First-principles data

## gas-phase reaction cyclo[C(CH3)(SiH3)CHCHCHCH] → cyclo[CH(CH3)CHCHCHCH] + SiH2
transition-state theory on PBE0-D3(BJ)//ωB97M-V with Lindemann falloff results
remark: the same calculation in ωB97M-V missed its lab check on main-group rates
log10 of the rate coefficient in s⁻¹ at 300 °C with N₂ as bath gas at 100 Pa: -10.4

## a-InGaZnO₄ at a low density of 5.53 g/cm³, Zn atom (bonded to 5 O; 3.16 Å from the defect) at an O vacancy (charge 0; the missing O was bonded to 2 In and 1 Ga; nearest metals In at 1.5 Å, Ga at 1.7 Å, In at 2.5 Å, Zn at 3.2 Å and In at 3.5 Å)
r²SCAN results
remark: such values missed their lab check; a learned potential made the glass; the sign means little, as η is near 1
⁶⁷Zn NQCC (C_Q): 18.4 MHz
quadrupolar asymmetry parameter η_Q: 0.92

## V_O with 2 added H near the a-HfO₂/a-InGaZnO₄ interface, 6.3 Å deep in a-InGaZnO₄, measured from interface 1
HSE06 results
remark: one site in one model; includes a wider rearrangement of the stack; the passivant doesn't stay bonded at the defect; not checked against measurements
binding energy of 2 H atoms relative to separate interstitials 5.8 Å into amorphous InGaZnO₄ (positive if bound), Fermi level at the amorphous InGaZnO₄ conduction-band edge: -0.91 eV

## In-Zn-O in the amorphous phase (In:Zn at. ratio 1:2), Zn atom (with a share of the trapped electrons; neighbours O at 1.96, 2.06 and 2.07 Å; nearest metal In at 2.62 Å; 2.63 Å from the defect) at interstitial H (charge -1; as a hydroxyl; nearest metals Zn at 2.3 Å, Zn at 2.6 Å, Zn at 2.6 Å, Zn at 2.6 Å and Zn at 2.7 Å)
r²SCAN results
remark: a learned potential made the glass; it may ionize in a larger cell; metals trap two of the electrons, and in HSE06 such forms are almost never as stable as charge +1
n_s(defect) − n_s(no defect) within the same atom's sphere: 0.06

## AlH₃I(ads) on Mo(110)
rev-vdW-DF2 results
remark: some starts fell apart, so it may be short-lived
d_min(Al–Mo), adsorbate Al to surface Mo: 2.59 angstrom
d_min(H–Mo), adsorbate H to surface Mo: 1.85 angstrom
d_min(I–Mo), adsorbate I to surface Mo: 2.91 angstrom
maximum Al–H bond distance in the adsorbate: 1.80 angstrom
Al-I bond length of the adsorbed species: 2.72 angstrom

## gas-phase dissociative ionization e⁻ + Si(OMe)3(OPh) → Si(OMe)3 + OPh⁺ + 2 e⁻
ωB97M-V//ωB97X-D3(BJ) results
remark: not checked against measurements
thermodynamic threshold (T = 0 K): 13.20 eV

## AlNi₂Lu₂ in Immm, crystal structure from r²SCAN, cell edges a, b, c in order of increasing length
r2SCAN + Boltzmann transport with a constant mean free path results
remark: not checked against measurements
relative resistivity change in a transverse magnetic field (orbital effect, averaged over three axes, B times mean free path of 100 T nm): 1.8 %
relative resistivity change in a transverse magnetic field (orbital effect, averaged over three axes, B times mean free path of 1000 T nm): 43 %
longitudinal orbital MR (three-axis average, field × mean free path = 100 T nm): 0.94 %
longitudinal orbital MR (three-axis average, field × mean free path = 1000 T nm): 20 %

## aqueous [Ru(C₅H₈NO₂)(H₂O)₄]²⁺ ion, octahedral, doublet, ligand bound by 1 amine N and 1 carboxyl O; ligand, in any protonation state: L-prolinate
ωB97M-V/SMD//B3LYP-D4 with no outer waters results
IAO-derived charge on the ruthenium atom: 1.34 e
intrinsic atomic orbital charge on the L-prolinate ligand: -0.23 e
average net charge per water ligand from IAO population analysis: 0.22 e
most positive IAO partial charge among the hydrogen atoms: 0.454 e
integrated spin density on Ru: 0.91

## clean (110) surface of RuAl, S atom (bonded to 2 C, and to Ru and Al of the surface) of intact adsorbed thiophene, θ = 1.00 nm⁻²
PBEsol ΔSCF on r2SCAN+rVV10 geometries results
remark: not checked against measurements; at best metastable, as a reacted form is lower
core-level S 2p3/2 binding-energy shift (relative to S bonded to 2 C in gaseous thiophene, after adding the adsorbate-free surface's work function): -1.91 eV

## 1,3-dimethylimidazol-2-ylidene adsorbed on amorphous SiO2 with 2.1 OSiMe3 and 2.1 OH per nm², intact molecule, surface coverage 0.69 nm^-2
r2SCAN+rVV10 results
remark: not checked against measurements; distant slab atoms move, so it may depend on the cell's size; one small patch, and a learned potential made the glass; the surface is metastable, as it has a lower form; at best metastable, as a reacted form is lower in r2SCAN+rVV10; a bond of the surface opens
E_ads (negative for stable adsorption): -0.79 eV

## Cu–Br pair (neutral atoms, isolated), lowest potential curve found, separated-atom asymptote set to zero
scalar-relativistic Hartree-Fock results
remark: not checked against measurements
potential energy of interaction with the atoms 0.25 Å apart: 10334.5 eV
potential energy of interaction with the atoms 0.3 Å apart: 6820.8 eV
potential energy of interaction with the atoms 0.35 Å apart: 4495.3 eV
potential energy of interaction with the atoms 0.4 Å apart: 3089.2 eV
potential energy of interaction with the atoms 0.45 Å apart: 2214.9 eV
potential energy of interaction with the atoms 0.5 Å apart: 1622.9 eV

## gaseous Sn(O2CH)⁻, rearranged, anion of: (formato)tin
ωB97M-V//ωB97X-D3(BJ) results
multiplicity of the electronic ground state: 3

## GaAs, Nb_Ga center, neutral charge state, spin moment 2 μ_B, defect density 1×10²⁰ cm⁻³
PBEsol (partly with r2SCAN force constants) + T-matrix and Boltzmann transport results
remark: the same calculation in r2SCAN missed its lab check; leaves out scattering by the defect's spin or reorientation; from a small supercell, whose images affect the defect strongly
mean defect-induced phonon scattering rate at 0.5 THz: 0.047 ns⁻¹
mean defect-induced phonon scattering rate at 1 THz: 1.0 ns⁻¹
mean defect-induced phonon scattering rate at 1.5 THz: 12 ns⁻¹
mean defect-induced phonon scattering rate at 2 THz: 69 ns⁻¹
mean defect-induced phonon scattering rate at 3 THz: 40 ns⁻¹
mean defect-induced phonon scattering rate at 4 THz: 4.9 ns⁻¹

## single Mo atom adsorbed on Ti(0001)
r2SCAN+rVV10 results
remark: this method missed its lab check on metal adatoms; functionals disagree on its spin
E_ad, free-atom reference (negative for exothermic adsorption): -4.050 eV

## vdW heterojunction of 1L CdBr₂ on 1L InSe with antiparallel AbbA-AcB stacking order, site letters run upward, cations lowercase and anions uppercase, layers constrained to equal in-plane lattice constants
r2SCAN+rVV10 results
remark: not checked against measurements
E_rel (reference stacking: AbbA BaC): 71.53 meV per unit cell
interlayer distance between facing atomic planes: 3.877 angstrom
electrostatic potential step Δφ across the slab (vacuum above minus below): 21.1 mV

## gas-phase reaction WBr4 + H2 → WHBr3 + HBr
ωB97M-V//PBE0-D3(BJ) results
remark: not checked against measurements
reaction enthalpy at 298 K: 99.6 kJ mol⁻¹
reaction free energy at 298 K and 1 bar: 86 kJ mol⁻¹
reaction free energy at 500 K and 1 bar: 76 kJ mol⁻¹
reaction free energy at 700 K and 1 bar: 65 kJ mol⁻¹

## GaCuZr in P6₃/mmc, structure optimized with r2SCAN
LAK + Boltzmann transport with a constant mean free path results
remark: the same calculation in r2SCAN missed its lab check; the lattice has imaginary phonons at 295 K in one or more functionals
single-band carrier concentration at 295 K from the absolute value of the mean R_H: 2.98 ×10²² cm⁻³
μ_H(295 K) per nm of mean free path: 1.95 cm²/(V s)

## La,Y-codoped t-Hf₀.₅Zr₀.₅O₂ (P42/nmc) with 3.12% La and 3.12% Y on the cation sublattice and 1.56% of O sites vacant for charge compensation, zero stress, one Hf₁₅Zr₁₅LaYO₆₃ special quasirandom structure (SQS)
LDA results
remark: the same calculation in r2SCAN+rVV10 missed its lab check; the tetragonal cell is distorted, and is tetragonal only on average
E − E_Pca2_1: 9.5 meV per formula unit

## Σ99 (557)[1-10] symmetric tilt grain boundary in diamond-cubic Si
HSE06 results
remark: from thin grains and few k-points, so it can be tenths of an eV off; a lower structure may exist; the cell has a built-in field; may depend on the cell's size
calculated band gap: 1.33 eV
E_HO − E_VBM(bulk): -0.13 eV
energy of the lowest empty state relative to the bulk conduction-band edge: 0.06 eV

## amorphous mixed oxide of indium, gallium and zinc in the atomic proportions 1:3:6, O atom (bonded to 1 Ga and 3 Zn; 2.83 Å from the defect) at an O vacancy (charge 0; the missing O was bonded to 2 Ga and 2 Zn; nearest metals Ga at 1.4 Å, Ga at 1.6 Å, Zn at 2.1 Å, Zn at 2.5 Å and Zn at 3.3 Å)
LAK on r2SCAN geometries results
remark: such values missed their lab check; a learned potential made the glass
NQCC C_Q for ¹⁷O: -3.36 MHz

## 6-cation-layer rutile (P42/mnm) SnO₂(100) slab in vacuum, 2 by 1 cell, each surface having taken up 1 NH₃ for every 30 Å²
r2SCAN+rVV10 results
remark: not checked against measurements
surface energy σ (mean of both faces, relative to the crystal and free NH3 at 0 K): 0.70 J m⁻²
E_rel (refs. bulk P42/mnm rutile and free NH₃, 0 K): 221.8 meV per cation
integral adsorption energy per NH₃, starting from the uncovered film (negative for exothermic uptake): -1.859 eV

## the gas-phase ligand exchange GaF3 + AlCl3 → GaClF2 + AlCl2F
ωB97X-D3(BJ) results
length of the newly formed Ga–Cl bond in the first product: 2.09 angstrom
Ga–Cl Mayer bond order in the first product (new bond): 1.22
Hirshfeld stockholder charge on the first product's gallium atom: 0.72 e
newly formed Al–F bond distance in product 2: 1.64 angstrom
MBO of the newly formed Al–F bond in product 2: 1.15
Al Hirshfeld charge (product 2): 0.64 e

## the gas-phase dissociation GaF(OH) → Ga(OH) + F
CCSD(T)//ωB97X-D3(BJ) results
remark: not checked against measurements
bond cleavage energy at 0 K: 3.19 eV

## beta-Ga₂O₃ in C2/m, Ir_Ga center, 4i Wyckoff site, 6 O neighbours, mean distance 2.00 Å, most favourable growth conditions, Δμ_Ir = 0 eV and Δμ_Ga = -3.08 eV relative to the elemental phases
r2SCAN with HSE06 band edges results
remark: not checked against measurements
ΔE_f(q = +2) with the Fermi energy at the VBM: -2.92 eV
ΔE_f(q = +1) with the Fermi energy at the VBM: -1.66 eV
ΔE_f(q = 0) with the Fermi energy at the VBM: 0.78 eV
defect formation energy at mid-gap: 0.44 eV

## thermal ALD of MoSi2 on Si-terminated tetragonal MoSi2(112) from MoH2Cp2, then SiHCl3, then H2, doses: 10 Pa for 2 s then 100 Pa for 10 s then 100 Pa for 10 s, with 5 s purges
a mean-field microkinetic model on optB88-vdW//rev-vdW-DF2 (worse than guessing on published processes) results
remark: this model missed its lab check; growth from the precursor alone may be false; the model has no sink for the precursor's carbon, so any that stays limits growth; no growth of MoSi2, with solid SiC favoured; that may be false, as this functional puts deposition too far uphill
net growth per cycle (GPC) of Mo at 100 °C: 0.00 atoms/nm²
net growth per cycle (GPC) of Si at 100 °C: 0.00 atoms/nm²
net growth per cycle (GPC) of Mo at 200 °C: 0.00 atoms/nm²
net growth per cycle (GPC) of Si at 200 °C: 0.00 atoms/nm²
net growth per cycle (GPC) of Mo at 300 °C: 0.00 atoms/nm²
net growth per cycle (GPC) of Si at 300 °C: 0.00 atoms/nm²

## zinc-blende SiGe in F4̄3m, P_Ge–V_Si complex, an ordered alloy, charge -2, spin 1/2, about Cs symmetry, nucleus: P with 3 Si at 2.30 Å, part of the defect, 3.66 Å from the atom with the most spin
PBEsol on HSE06 geometries results
site spin magnetisation (Voronoi-cell integration): 0.006 electrons

## gaseous bis(N,N'-diisopropylacetamidinato)magnesium (Mg(iPr-amd)2), Mg atom (bonded to 4 N), one molecule in free space
r2SCAN+rVV10 results
d(Mg–N): 2.05 angstrom

## Bi-substituted Si₃Ge (P-4m2, 0.694% of Si atoms replaced, dopant density 2.5×10²⁰ cm⁻³), ordered alloy, periodic array of neutral dopants, site beside 2 Si and 2 Ge, at the undoped r2SCAN lattice, site symmetry mm2, no spin-orbit coupling
LAK on r2SCAN geometries results
remark: the same calculation in HSE06 missed its lab check; another form is close in energy, and other methods may prefer it
calculated energy gap change due to doping, between the band edges of host character: -0.011 eV

## MgO in Fm-3m, In migration by the interstitial mechanism, path: the lowest for long-range travel, charge +1
PBEsol results
remark: a rival form or path lies close; not checked against measurements
lowest principal value of the migration dipole tensor, P_saddle − ⟨P_ground⟩ with the ground state averaged over its orientations (positive when it dilates the lattice): -11.6 eV
middle eigenvalue of ΔP = P_saddle − ⟨P_ground state⟩, with ⟨ ⟩ the average over orientations (positive for lattice expansion): 6.6 eV
largest principal value of the saddle-point elastic dipole tensor relative to the orientationally averaged ground-state dipole tensor (positive for lattice expansion): 14.0 eV

## Cu on the Al site at the coincidence interface between Al₃Sc(111) and O-terminated α-quartz SiO₂(0001), solute occupying an Al site 3.0 Å from the interface plane, one per 0.87 nm², surface cells matched 3:4, rotated by 30°, SiO₂ strained 1.7% and 1.7%
r²SCAN results
remark: not checked against measurements; an idealized interface, with no sites tried inside the SiO2; the partner has distorted; a lower structure may exist
segregation energy from substitutional solution in the Al₃Sc bulk (negative when the solute is bound): -0.03 eV

## Ni₂GeP in Pbcm, crystal structure from r²SCAN, lattice constants ordered c < b < a
r2SCAN + Boltzmann transport with a constant mean free path results
remark: this method missed its lab check; the bands' parts of the mean Hall coefficient nearly cancel, so unequal scattering could change even its sign
single-band carrier concentration at 295 K from the absolute value of the mean R_H: 26.4 ×10²² cm⁻³
μ_H(295 K) per nm of mean free path: 0.229 cm²/(V s)

## the gas-phase dissociative ionization e⁻ + Ru(CO)(N2) → Ru(N2) + CO⁺ + 2 e⁻
ωB97M-V//ωB97X-D3(BJ) results
remark: not checked against measurements
thermodynamic threshold (T = 0 K): 16.30 eV